First-principles data

Q: What does r²SCAN+rVV10 give for C12H16N2O [P-1]?
A: The formation energy per atom is -0.1 eV atom⁻¹.

Q: What does r²SCAN+U shifted to the HSE06 gap give for CaMnF₆ [R3̄, no. 148]?
A: The direct absorption onset at α = 1 μm⁻¹ is 5.65 eV, the calculated absorption onset energy minus bandgap is 0.10 eV, the direct absorption onset at α = 10 μm⁻¹ is 6.45 eV, the direct absorption coefficient at 589 nm is 0.00 per μm and the theoretical maximum power conversion efficiency of a 0.5 μm thick solar cell from direct absorption is 0.0 %.